Calculated properties

AgIrS₂ (silver iridium sulfide) (P2/c)
functional: hybrid DFT (HSE06)
calculated band-gap energy: 1.58 eV

CrO₁₂P₃SnSr (R3̄)
functional: r²SCAN+U
G: 55.5 GPa
Young modulus: 127 GPa
Poisson's ratio σ: 0.15
ρ_calc: 3.91 g/cm3
K: 51.5 GPa
elastic anisotropy (universal index): 0.94